a-SiO2 (4.1 OH/nm²), reaction SiMe3(NHSiMe3) → hmds* + H* (by N-H scission, opening one of the surface's Si-O bonds; SiMe3(NHSiMe3) = hexamethyldisilazane), cell footprint 1.45 nm²
functional: rev-vdW-DF2//r2SCAN+rVV10
remark: r2SCAN+rVV10 missed its lab check on barriers; one patch of a glass that a learned potential made; the slab has a lower form
transition-state energy (relative to the separated reactants): 0.12 eV